Computed values

At the HSE06 level, vanadium (V, which isn't a vacancy) on Si's site in β-Si3N4 in P63/m (charge -2, spin 3/2, about Cs symmetry, nucleus: Si with 4 N at 1.64 to 1.77 Å, 2.98 Å from the atom with the most spin) (remark: the isotropic part lacks core polarization) shows a ²⁹Si principal hyperfine coupling constant (smallest in magnitude) of -6.84 MHz, a ²⁹Si A-tensor principal component of second-largest magnitude of -6.88 MHz and a ²⁹Si A-tensor eigenvalue of greatest magnitude of -8.35 MHz. At the rev-vdW-DF2 level, a single C adatom on monolayer h-BN (remark: not checked against measurements; the adatom is metastable, as it's lower once it enters or rearranges the surface) shows an energy change on adsorbing an isolated atom on the surface (negative if bound) of -1.164 eV. At the G0W0@ωB97X-D3(BJ)//ωB97X-D3(BJ) level, gaseous YMe2 (name: dimethylyttrium) (remark: not checked against measurements) shows an IE of occupied level 1, numbered from the top with degenerate levels merged of 5.9 eV, an IE of occupied level 2, numbered from the top with degenerate levels merged of 8.8 eV, an IE of occupied level 3, numbered from the top with degenerate levels merged of 9.3 eV, an IE of occupied level 4, numbered from the top with degenerate levels merged of 13.1 eV, an IE of occupied level 5, numbered from the top with degenerate levels merged of 20.9 eV and an IE of occupied level 6, numbered from the top with degenerate levels merged of 32.3 eV. According to r²SCAN+rVV10, the reaction SiH2* → SiH* + H* (decomposition of an adsorbed fragment; the group's H moves to a surface Ge atom that is bonded to its site) bridging neighbouring atoms of two dimers in one row (Ge and Ge) on otherwise clean Ge(001)-2×1, strained by −3.0% in its plane (2.41 nm² cell) has a change in activation barrier due to zero-point energy of -0.09 eV. According to rev-vdW-DF2//r²SCAN+rVV10, the reaction Pb* + 2 F* + 2 SiI4(g) → Pb vacancy + PbI2(g) + 2 SiFI3(g) at a top Pb atom (originally bonded to 7 F) on (111) crystal plane of beta-phase PbF2, as a surface (1.35 nm² cell) (remark: r2SCAN+rVV10 missed its lab check on which materials etch; may include a rearrangement of the surface; the vacancy's form may be peculiar to r2SCAN+rVV10) has an overall energy of reaction per atom etched of 1.01 eV. At the r²SCAN+rVV10//rev-vdW-DF2 level, surface decomposition of Al(CH2CHCH2)Cl2* to Al(CH2CHCH2)Cl* + Cl* on the Al termination of NiAl(100) (remark: the same calculation in rev-vdW-DF2 missed its lab check) shows an ETS − EIS, with the adsorbed reactant as initial state of 0.21 eV and a transition-state energy referenced to the vapor-phase reactant of -3.39 eV. According to r2SCAN, an Al_Zr-Al_Zr pair in monoclinic ZrO2 in P2_1/c, monoclinic (charge -2) has an O QTAIM charge (single atom, 2.9 Å from the defect centre, lower-valued of 2 site types there) of -1.45 e, a Bader charge of one O atom 2.9 Å from the defect center (higher value of the 2 types at that distance) of -1.37 e, a Bader effective charge of an individual O atom at a distance of 3.0 Å from the defect center of -1.42 e, a Bader effective charge of an individual O atom at a distance of 3.4 Å from the defect center of -1.30 e, a q_Bader(O) at 3.8 Å from the defect centre (mean of 2 atoms, lower-valued of 2 distinct sets there) of -1.44 e and a Bader charge of one O atom 3.8 Å from the defect center (higher value of the 2 types at that distance) of -1.38 e. At the r²SCAN+rVV10 level, the etch step (*O)SiF3 + HF(g) → *OH + SiF4(g) (HF breaking the last Si-O back bond; once the site has reacted with 3 HF) on α-quartz SiO2(0001), fully dehydroxylated, Si–O–Si bridged (1.44 nm² cell) (remark: this method missed its lab check on barriers) shows an E_act (adsorbed reactants → TS) of 0.95 eV, an energy of the transition state with respect to the infinitely separated reactants of 0.64 eV, an energy barrier for the back reaction from the adsorbed product complex of 1.17 eV and a max(E_later − E_earlier) over all pairs of states on the reaction pathway, desorption included of 0.95 eV. At the rev-vdW-DF2 level, the reaction HCOOH* → HCOO* + H* on Ru(10-15) precovered with 2.2 tmm per nm² (1.35 nm² cell, tmm: trimethylenemethane) (remark: this method missed its lab check on clean surfaces' barriers; the layer rearranges into a lower form than its reference; an adsorbed state may be short-lived; the layer has a lower arrangement that the search missed; the barrier may be too high, as the path starts above the reactants' lowest state; counts from the reactant's rearranged layer; the top may be too high, as its layer is in a higher form than the reactant's; the search may have missed a lower arrangement of the layer) shows an ETS − EIS, with the adsorbed reactant as initial state of 0.71 eV. According to HSE06, Be on Si's site next to Mg on Si's site in 4H-SiC in P63mc (4H polytype, charge -1, spin 1/2, on the hexagonal site of Si and the hexagonal site of Si, about C1 symmetry, nucleus: C with 1 Be at 1.78 Å, 2 Si at 1.86 Å and 1 Mg at 2.19 Å, 3.6 Å from the atom with the most spin) (remark: may be spin-contaminated) has a principal ¹³C hyperfine coupling constant of smallest magnitude of -14.5 MHz, an A(¹³C) principal value (second largest in magnitude) of -19.1 MHz, an A(¹³C) principal value (largest in magnitude) of 61.1 MHz and a core polarisation term of the ¹³C isotropic HFCC of -28.8 MHz. According to HSE06, a S_O-S_O pair in m-HfO2 (in its lowest form at each charge) (remark: not checked against measurements) has a shift of the defect formation energy on -1.5% hydrostatic volume change, q = +2, Fermi level pinned at the valence band maximum of 147 meV, a shift of the defect formation energy on +1.5% hydrostatic volume change, q = +2, Fermi level pinned at the valence band maximum of -210 meV, a strain-induced shift in formation energy under -2% in-plane biaxial strain on (001), q = +2, EF = E_VBM of 748 meV, a strain-induced shift in formation energy under +2% in-plane biaxial strain on (001), q = +2, EF = E_VBM of -823 meV, a change in defect formation energy at -1% strain under uniaxial stress along [100], charge state +2, Fermi level at the VBM of -2 meV and a change in defect formation energy at +1% strain under uniaxial stress along [100], charge state +2, Fermi level at the VBM of -24 meV. According to PBEsol ΔSCF on HSE06 geometries, a Si atom (bonded to 1 H at 1.71 Å and 4 Si at 2.33 to 2.53 Å; bonded to the added H; 6.3 Å into the Si from the interface) at interstitial H (charge -1; 7.3 Å into the Si from the interface) in a stack of coherent epitaxial Si0.5Ge0.5 film on Si(001) (remark: atoms' shifts narrowly missed their lab check; one small model of the interface; the frozen core made Si's shifts 12% too large in test molecules) has a Si 2p core-level shift (CLS) referenced to the same atom in the defect-free cell of -0.37 eV, an initial-state contribution to the Si 2p core-level shift relative to the same atom without the defect of -0.38 eV and a screening part of the defect-induced Si 2p core-level shift (same atom, with vs. without the defect) of 0.01 eV. At the transition-state theory on rev-vdW-DF2//r²SCAN+rVV10 level, the reaction NH3 → NH2* + H* (dissociative adsorption) on Au(111) clean surface (1.16 nm² cell) (remark: r2SCAN+rVV10 missed its lab check on barriers) shows a log10 of the rate in s⁻¹ per unoccupied site for gas-phase reactant at 1 Torr crossing the barrier at 100 °C of -16.4, a log10 of the rate in s⁻¹ per unoccupied site for gas-phase reactant at 1 Torr crossing the barrier at 200 °C of -12.4, a log10 of the rate in s⁻¹ per unoccupied site for gas-phase reactant at 1 Torr crossing the barrier at 300 °C of -9.7, a log10 of the rate in s⁻¹ per unoccupied site for gas-phase reactant at 1 Torr crossing the barrier at 400 °C of -7.8, a base-10 logarithm of the rate constant (s⁻¹) at 100 °C, with the adsorbed state as the initial state of -13.7 and a base-10 logarithm of the rate constant (s⁻¹) at 200 °C, with the adsorbed state as the initial state of -8.3. According to PBE0-D3(BJ)/SMD//B3LYP-D4, HO2⁻-mediated oxidation of the Si-Si bond of SiH3-SiH3 (cluster model for Si) in water (2 further explicit waters, etchant at 1 mol/L, multistep oxidation) (remark: this method missed its lab check; the change with temperature is unreliable) has a log10 of the Eyring rate constant per bond (s⁻¹) at 80 °C and 1 M etchant of 4.1. At the rev-vdW-DF2//r²SCAN+rVV10 level, the etch step *WO + *Cl → WOCl(g) (the W is an adatom, and takes Cl from the terrace) on W(110) with 0.9 Cl per nm² on its terrace (1.13 nm² cell) (remark: not checked against measurements; a higher saddle may lie on the way; the open-shell product is less sure; the saddle may be that of another motion) shows a largest cumulative energy rise from any state to a later one on the reaction and desorption pathway of 6.63 eV. At the rev-vdW-DF2//r²SCAN+rVV10 level, the reaction N(surface) + 3 HCl(g) → 3 Cl(surface) + NH3(g) on initially bare VN(100), after replacing 6.0 N per nm² by 3 Cl each (0.67 nm² cell) (remark: not checked against measurements; a rebuilt layer, which a real surface needn't reach; its electronic state is in doubt) shows a mean differential reaction energy over the range from zero to this coverage of -1.40 eV and a mean ΔE_rxn from 3.0 nm⁻² up to this coverage of -0.47 eV. At the rev-vdW-DF2//r²SCAN+rVV10 level, the ligand transfer F* + Zn(CH3)2 → CH3* + ZnF(CH3), which hands CH3 to the added Al atom (originally bonded to 5 F) on α-AlF3(01-12) with one added AlF3 unit (1.92 nm² cell) (remark: r2SCAN+rVV10 missed its lab check on barriers; a more strongly bound state lies off this path) shows a largest cumulative energy rise from any state to a later one on the reaction and desorption pathway of 1.28 eV. At the optB88-vdW//rev-vdW-DF2 level, NH3 adsorbed on the Mo(321) surface precovered with 3.6 × 10^14 N(CH3)2/cm² (1.11 nm² cell) (remark: the same calculation in rev-vdW-DF2 missed its lab check on clean surfaces) shows an adsorption energy (negative values indicate binding) of -0.71 eV and an adsorption energy relative to that on the clean surface (positive = destabilized) of 0.48 eV. According to HSE06-D3(BJ)//r²SCAN+rVV10, the reaction Cl* + H* → HCl(g) (recombinative desorption) at two bonded surface atoms (Ga-Cl and As-H) on otherwise clean GaAs(111)A 2×2 surface (1.66 nm² cell) (remark: r2SCAN+rVV10 missed its lab check on barriers) has an Ea of 1.18 eV and a reverse barrier height with respect to the products in their adsorbed state of 0.35 eV. At the LAK on r²SCAN geometries level, an O atom (bonded to 2 Ga and 1 Zn; 3.81 Å from the defect) at an O vacancy holding two H (charge +2; as one H on metal and a hydroxyl; the missing O was bonded to 1 Ga and 2 Zn; nearest metals Ga at 1.7 Å, Zn at 2.1 Å, Zn at 2.1 Å, Zn at 2.9 Å and Zn at 3.8 Å) in amorphous Ga-Zn oxide (Ga:Zn = 1:1) (remark: such values missed their lab check; a learned potential made the glass) shows an oxygen-17 quadrupolar coupling C_Q of 4.70 MHz. At the HSE06 on r²SCAN+rVV10 geometries level, layered hexagonal (held flat) Al0.75Sc0.25N with Si on 6.25% of the cation sites and compensating vacancies on 2.08% of the cation sites (clamped to the wurtzite phase's (0001) plane at +1% biaxial strain, one quasi-random Al32Sc12Si3N48 cell) (remark: this method missed its lab check) shows a computed VBM–CBM gap (counting any defect levels) of 3.0 eV. At the harmonic transition-state theory on rev-vdW-DF2 level, the reaction CH2* + O* → CH* + OH* on Rh(100) (remark: this method missed its lab check on barriers) shows a log10(kf/s⁻¹) at 200 °C, per site at unit coverages of 3.9, a log10(kf/s⁻¹) at 300 °C, per site at unit coverages of 5.3, a log10(kf/s⁻¹) at 400 °C, per site at unit coverages of 6.4 and a base-10 logarithm of the per-site reverse rate constant in s⁻¹ at 300 °C and unit coverages of -0.6. At the r²SCAN-D4//ωB97X-D3(BJ) level, the product complex of the gas-phase protolysis Ru(acac)3 + HI → Ru(acac)2I + Hacac (doublet; Hacac: acetylacetone (enol), acac: acetylacetonate) (remark: not checked against measurements) shows an enthalpy relative to the separated reactants at 298 K of -52.1 kJ/mol. At the LDA level, wurtzite GaN co-doped with Mg (25% of cation sites) and W (8.33% of cation sites) (stress-free, one quasi-random Ga32Mg12W4N48 cell, lowest unconstrained path found for polarization reversal in 48 formula units) (remark: not checked against measurements) shows a polarisation switching barrier of 108.0 meV per formula unit. According to r2SCAN, cleavage on the (100) plane of CuBe intermetallic in Pm-3m, cubic (cut between atomic planes 1.34 Å apart, with Cu outermost on one side and Be on the other) has a cohesive stress at a rigid separation of 0.15 Å of 11.6 GPa, a cohesive stress at a rigid separation of 0.3 Å of 19.0 GPa, a cohesive stress at a rigid separation of 0.45 Å of 23.4 GPa, a cohesive stress at a rigid separation of 0.6 Å of 25.3 GPa, a cohesive stress at a rigid separation of 0.71 Å of 25.7 GPa and a cohesive stress at a rigid separation of 0.8 Å of 25.3 GPa. At the r2SCAN level, Gd:Hf0.5Zr0.5O2 in the antipolar Pbca phase, 12.5 cation% Gd, with compensating V_O on 3.12% of O sites (clamped to the polar phase's (111) plane at -2% biaxial strain, in its own lowest orientation, one quasi-random Hf14Zr14Gd4O62 cell) (remark: not checked against measurements) shows a relative energy with respect to the ferroelectric Pca2_1 film of 6.8 meV per formula unit. At the PBEsol on r²SCAN geometries level, Ge on Ta's site in amorphous Ta75Si25 (mean over sites) (remark: not checked against measurements; a learned potential made the glass; only 2 sites gave a value; sites were chosen for an easy hop of the host's atom) shows an energy gained on bringing a Ta vacancy from far away to a neighbouring site of -0.14 eV, a barrier to jump into a neighbouring Ta vacancy of 0.51 eV and an activation energy offset from tantalum self-diffusion by vacancy hopping (migration energy difference minus vacancy binding energy) of 0.26 eV. According to r2SCAN, a silicon monovacancy near the interface of Si2N2O with the (001) face of silicon (5.0 Å into the Si from interface 2, at a site bonded to 4 Si) (remark: one site in one model; one charge is only metastable; a nearby site is lower; a lower state of another sort isn't counted; its rebonding leaves an atom further out short of a bond; not converged with the cell's size; the same calculation in HSE06 missed its lab check) has a trap energy ET − EV for the +2/+1 transition, referenced to the Si valence band of -0.25 eV and a trap energy ET − EV for the +1/0 transition, referenced to the Si valence band of -0.21 eV. According to harmonic transition-state theory on r²SCAN+rVV10//rev-vdW-DF2, the reaction Zr(CH3)2* → Zr(CH3)* + CH3* on Si-terminated ZrSi2(021) (axes c < a < b) (remark: the same calculation in rev-vdW-DF2 missed its lab check on barriers; the barrier may be too low, as DFT didn't follow the whole path) has a log10 of the forward rate coefficient in s⁻¹ at 200 °C of 9.2, a log10 of the forward rate coefficient in s⁻¹ at 300 °C of 9.8, a log10 of the forward rate coefficient in s⁻¹ at 400 °C of 10.2 and a base-10 logarithm of the per-site reverse rate constant in s⁻¹ at 300 °C and unit coverages of 3.0. At the rev-vdW-DF2 on r²SCAN+rVV10 geometries level, one Pb atom on substrate-free monolayer 1H-MoSe2 with one vacant Mo site (remark: not checked against measurements; leaving the opening costs more) shows an Eb for penetration through the sheet, from the most stable site of 1.26 eV. According to RPBE, Al3Sc intermetallic in Pm-3m, cubic (L12 structure, under a constant hydrostatic pressure of 8 GPa, in tension along [100], other stresses relaxed, stress and strain counted from the hydrostatic state) has a true stress σ at a tensile strain of 15% of 18.3 GPa. At the r²SCAN-D4//ωB97X-D3(BJ) level, the gas-phase protolysis MoHCp(CO)3 + N2H4 → MoH(NH2NH)(CO)3 + CpH (remark: the same calculation in ωB97M-V missed its lab check on activation energies; the saddle lies below the separated products) shows an enthalpy of the singlet transition state relative to the separated reactants at 298 K of 92.7 kJ/mol.